DFT results

Task: estimate the r²SCAN+rVV10 result for H2O adsorbed on Si0.5Ge0.5(100)-(2×1), with one Cl on each dimer atom (coverage 0.82 per nm², intact) (remark: one random arrangement of the alloy).
Answer: shortest donor-H-to-acceptor distance in O-H···Cl hydrogen bonds from the adsorbate 2.27 Å and largest change in oxygen-hydrogen bond length on adsorption 0.010 Å

Task: estimate the transition-state theory on HSE06-D3(BJ)//r²SCAN+rVV10 result for the reaction BCl3 → BCl2* + Cl* on amorphous HfO<sub>2</sub> film surface with an areal OH density of 6.7/nm² (surface cell area 1.19 nm², p = 10 Pa) (remark: r2SCAN+rVV10 missed its lab check on sticking probabilities; includes a surface proton's move; one patch of a glass that a learned potential made; other bonds change too; the product can fall back, so it assumes a further step that takes 1 s).
Answer: base-10 logarithm of the per-site net rate in s⁻¹ at 150 °C, assuming no competing reactions -1.1, base-10 logarithm of the per-site net rate in s⁻¹ at 250 °C, assuming no competing reactions -0.8, base-10 logarithm of the per-site net rate in s⁻¹ at 350 °C, assuming no competing reactions -0.6 and base-10 logarithm of the per-site net rate in s⁻¹ at 450 °C, assuming no competing reactions -0.4

Q: What does r²SCAN ΔSCF on r²SCAN+rVV10 geometries give for a surface Ti atom (bonded to 8 Si, and to I of the adsorbate; 0.1 Å above the adsorbate-free surface's top heavy atom; one of 2 alike) beside intact adsorbed HfI4 on bare TiSi<sub>2</sub> (001) substrate (C54 phase) (surface coverage 0.64 nm⁻²) (remark: its lab check passed, but had no case like this; the thin slab distorts; the surface is metastable, as it has a lower form)?
A: The titanium 2p3/2 core-electron binding energy shift (ΔCEBE) from the same level in the substrate is 0.63 eV, the initial-state Ti 2p3/2 chemical shift referenced to the substrate signal is 0.94 eV and the final-state component of the Ti 2p3/2 CLS (referenced to the substrate line) is -0.31 eV.

Q: What does rev-vdW-DF2 give for Ta(HBr)NBr3 adsorbed on N-terminated ε-TaN(10-11) (remark: some starts fell apart, so it may be short-lived)?
A: The shortest Ta–N bond length between adsorbate and surface is 2.04 Å, the shortest bond between an Ta atom of the adsorbate and an Ta atom of the surface is 2.81 Å, the shortest Br–Ta bond length between adsorbate and surface is 2.64 Å, the shortest N–Ta bond length between adsorbate and surface is 2.11 Å, the longest tantalum-bromine bond length in the adsorbate is 3.13 Å and the Br-H bond length of the adsorbed species is 1.45 Å.

Q: What does binary-encounter-Bethe (BEB) theory on Hartree-Fock orbitals with an ωB97M-V threshold give for gaseous AsH(NMe2) (name: (dimethylamido)hydridoarsenic) (remark: not checked against measurements)?
A: The electron-impact TICS at 8 eV is 0.195 Å², the electron-impact TICS at 10 eV is 0.598 Å², the electron-impact TICS at 12 eV is 1.25 Å², the electron-impact TICS at 15 eV is 2.51 Å², the electron-impact TICS at 20 eV is 5.04 Å² and the electron-impact TICS at 30 eV is 8.75 Å².

Task: estimate the HSE06 + transition-state theory with a kT/h prefactor result for the oxygen vacancy near the interface between a HfO<sub>2</sub>/SiO<sub>2</sub> stack and Si<sub>0.75</sub>Ge<sub>0.25</sub>(001) strained to the silicon lattice (0.7 Å into the amorphous SiO2 from interface 1, the upper (001) face of Si0.75Ge0.25 against SiO2, total charge 0, reaction: Si-Si + H2 → Si-H + H-Si) (remark: one path at one site in one model; not checked against measurements).
Answer: log10 k<sub>r</sub> (s⁻¹, ZPE-corrected, T = 125 °C) -15.9 and log10 k<sub>r</sub> (s⁻¹, ZPE-corrected, T = 400 °C) -3.9

Q: What does r²SCAN + T-matrix and Boltzmann transport give for a Fe substitutional on B (Fe<sub>B</sub>) in cubic BAs ([defect] = 1×10²⁰ cm⁻³, q = +1, ignoring scattering from mobile carriers) (remark: this method missed its lab check on dopants that give free carriers)?
A: The κ<sub>L</sub> (300 K, boundary MFP 20 nm) is 18.7 W m-1 K-1, the κ<sub>L</sub> (300 K, boundary MFP 100 nm) is 50.4 W m-1 K-1 and the κ<sub>L</sub> (300 K, boundary MFP 1000 nm) is 101 W m-1 K-1.

Task: estimate the RPBE//rev-vdW-DF2 result for the dissociation step Mo(HBr)(NH<sub>2</sub>)Br<sub>2</sub>(ad) → Mo(NH<sub>2</sub>)Br<sub>2</sub>(ad) + HBr(ad) on β-Mo<sub>2</sub>N(001) with mixed Mo/N termination (remark: this method puts whole depositions too far uphill).
Answer: ΔE of reaction with adsorbates at infinite separation 0.08 eV

Q: What does ωB97X-D3(BJ) give for gaseous BaH2 (name: barium dihydride)?
A: The energy of zero-point vibrations is 0.164 eV.

Q: What does optB88-vdW//rev-vdW-DF2 give for the decomposition of surface-bound CCH<sub>2</sub>CH<sub>2</sub>C to 2 surface-bound CH<sub>2</sub>C fragments on the Ir(111) facet (remark: the same calculation in rev-vdW-DF2 missed its lab check)?
A: The activation energy from the adsorbed reactant is 1.48 eV.

Q: What does r²SCAN+rVV10 give for a free-standing (100) film of 12 cation layers cut from polar orthorhombic (Pca21) Hf0.5Zr0.5O2 (polar axis c, Hf and Zr in alternate planes, bare) (remark: not checked against measurements)?
A: The effective co-ordination number of cation layer 1, counting inwards from the face with positive bound polarisation charge is 4.9, the effective co-ordination number of cation layer 2, counting inwards from the face with positive bound polarisation charge is 6.2, the effective co-ordination number of cation layer 3, counting inwards from the face with positive bound polarisation charge is 6.6, the effective co-ordination number of cation layer 4, counting inwards from the face with positive bound polarisation charge is 6.7, the effective co-ordination number of cation layer 5, counting inwards from the face with positive bound polarisation charge is 6.8 and the effective co-ordination number of cation layer 6, counting inwards from the face with positive bound polarisation charge is 6.8.

Q: What does r²SCAN give for monoclinic β-Ga<sub>2</sub>O<sub>3</sub> (C2/m) with 4.17% of the Ga atoms replaced by Ge (1.6×10²¹ cm⁻³) (periodically repeated neutral dopants, site with 4 O neighbors and point symmetry m, r2SCAN lattice constants of the pristine host, no SOC) (remark: not checked against measurements; another form is close in energy, and other methods may prefer it)?
A: The doped-to-undoped band velocity ratio at the Fermi surface, corrected for supercell band folding is 1, the Bloch character of the unfolded band at the Fermi energy is 94 %, the Ge character of the band at the Fermi surface is 5.9 % and the replaced-atom character of the undoped band at the Fermi surface is 2.0 %.

Q: What does rev-vdW-DF2 give for SiH<sub>2</sub>Cl<sub>2</sub> on p(2×1)-O/W(110), 0.5 ML O in threefold hollows (coverage 0.88 per nm², reacted: split into SiH2Cl (on W) and Cl (on W), 1 Si-Cl bond opened) (remark: not checked against measurements; other products may be lower)?
A: The reactive adsorption energy E<sub>ads</sub> vs. gas-phase adsorbate (more negative = stronger binding) is -1.49 eV.

Q: What does HSE06 on r²SCAN geometries give for 3C-SiC (F-43m) with Sn on 3.12% of the C sites (1.5×10²¹ cm⁻³) (periodic array of neutral dopants, at the undoped r2SCAN lattice, no spin-orbit coupling) (remark: not checked against measurements)?
A: The electron–dopant coupling strength (RMS matrix element × cell volume, Δk = 1.44 Å⁻¹, 0.00 eV from the CB edge) is 90 eV Å³.

Task: estimate the rev-vdW-DF2 result for AlH<sub>2</sub>I adsorbed on the Al/Sc-terminated Al<sub>3</sub>Sc(111) surface (remark: this method missed its lab check; some starts fell apart, so it may be short-lived).
Answer: adsorption energy, with more negative values meaning stronger binding -1.91 eV and formation energy w.r.t. Al(s) + HI(g) + H<sub>2</sub>(g) -1.96 eV

Task: estimate the ωB97M-V/SMD//B3LYP-D4 with no outer waters result for [Co(OH)<sub>4</sub>]2− in water (tetrahedral, quartet).
Answer: Co–hydroxido Wiberg BO 0.28

Q: What does r²SCAN+rVV10 give for trisilylamine adsorbed on fluorinated β-Ga2O3(010), with 2.9 terminal F and 8.7 bridging F per nm² (intact molecule, surface coverage 0.73 nm^-2) (remark: the surface is metastable, as it has a lower form; at best metastable, as a reacted form is lower in r2SCAN+rVV10)?
A: The energy cost of deforming the surface to its adsorbed geometry is 0.29 eV, the adsorbate preparation energy is 0.20 eV, the interaction term of the adsorption energy, with adsorbate and surface in their deformed geometries is -1.80 eV and the nonlocal dispersion contribution to the adsorption energy is -0.44 eV.

Q: What does HSE06 on r²SCAN geometries give for an In atom (bonded to 5 O; 3.74 Å from the defect) at interstitial H (charge +1; as a hydroxyl; nearest metals Ga at 2.5 Å, Ga at 2.5 Å, Ga at 2.7 Å, Ga at 2.8 Å and Ga at 3.1 Å) in amorphous In-Ga-O with In:Ga = 1:5 (remark: such values missed their lab check, which had only other elements; a learned potential made the glass)?
A: The quadrupole coupling constant C_Q of ¹¹⁵In is -341 MHz.

Task: estimate the r²SCAN+rVV10 result for a shorted FeCAP made of (001)-oriented Pca21 Hf<sub>0.5</sub>Zr<sub>0.5</sub>O<sub>2</sub> and Mo(110) electrodes (8 cation layers thick, ordered alloy, bcc Mo strained to match the film, abrupt interfaces, single domain, polarization relative to cubic fluorite, 1/2 extra F per outermost cation at the top interface, P pointing away from that interface) (remark: not checked against measurements).
Answer: out-of-plane electric field in the film (negative when opposite to the polarization) 0.6 MV/cm

Task: estimate the r²SCAN result for Ag substituted at the Zr position in non-crystalline Cu<sub>50</sub>Zr<sub>50</sub> (avg. over sites) (remark: a learned potential made the glass).
Answer: net Bader charge of Ag -0.66 e, Ag Bader volume 20.5 Å3, atomic magnetic moment of Ag 0.0 μB and separation of the silver atom from its closest neighbor 2.69 Å

Q: What does RPBE//r²SCAN+rVV10 give for the reaction H* + H* → H2(g) (recombinative desorption) at neighbouring atoms of two dimers in one row (Si-H and Si-H) on otherwise adsorbate-free Si(001)-(2×1) (periodic surface cell, 2.36 nm²) (remark: not checked against measurements; a bare dimer is flat rather than buckled in some state; includes a rearrangement after desorption; the reference surface relaxed to a lower form)?
A: The desorption energy of the volatile product is -0.53 eV.

Q: What does r²SCAN+rVV10 give for H2O adsorbed on bare Pd(111) (coverage 0.95 per nm², intact)?
A: The net charge of the adsorbed species by Bader partitioning is 0.06 e and the work function change upon adsorption is -0.42 eV.

Q: What does a mean-field microkinetic model on r²SCAN+rVV10//rev-vdW-DF2 (worse than guessing on published processes) give for thermal ALD of Mo on Mo(321) using CpMo(CO)2(NO) followed by O<sub>2</sub> (doses: 10 Pa for 2 s then 100 Pa for 10 s, with 5 s purges) (remark: this model missed its lab check; every site acts as a step edge in the model; the model has no sink for the precursor's carbon, so any that stays limits growth; saturation is unsure, as dense layers rebuild the surface)?
A: The low-temperature edge of the ALD window for temperatures scanned from 50 to 400 °C is 375 °C.

Q: What does optB88-vdW//rev-vdW-DF2 give for the PH<sub>3</sub>* → PH<sub>2</sub>* + H* step on the Si-terminated IrSi(011) slab (axes b < a < c) (remark: not checked against measurements)?
A: The ΔE of reaction with adsorbates at infinite separation is -0.50 eV.